Calculated properties

Compound & Space group & measured & Method & ε$_s$ \\
\hline
Y$_2$IrO$_6$ & P4$_2$/mnm & - & r²SCAN and HSE06 & 22.0 \\
ZnS & P3m1 & ZnS (cubic, F-43m): static permittivity = 8.2 (single crystal, free (constant stress)) & DFT (r2SCAN) & 8.5 \\
Ba2AlSbO6 & Fm-3m & - & DFT (r2SCAN) & 16.5 \\
orthorhombic bismuth chromite & - & - & r²SCAN+U and HSE06 & 96.1 \\
CaRu$_2$O$_6$ & P$\bar{3}$1m & - & PBEsol+U & 20.5 \\
cuprous chromite (CuCrO$_2$) & P6$_3$/mmc & - & r²SCAN+U and HSE06 & 8.4 \\
Hf$_2$Se$_3$S$_3$ & Pm & - & r²SCAN and r²SCAN+rVV10 & 10.7 \\
KAgNpS$_3$ & Cmcm & - & r²SCAN and HSE06 & 12.0 \\
potassium μ-oxo-bis(pentachlororuthenate(IV)) (K$_4$Ru$_2$OCl$_{10}$) & I4/mmm & - & r²SCAN and r²SCAN+rVV10 & 7.0 \\
MgNi$_2$F$_6$ & P$\bar{3}$1m & - & r²SCAN+U and HSE06 & 5.2 \\
Na$_2$Mn$_3$Cl$_8$ & R$\bar{3}$m & - & r²SCAN+U and HSE06 & 6.3 \\
Nd$_2$NiO$_4$ & Cmce & - & r²SCAN+U and HSE06 & 35.2 \\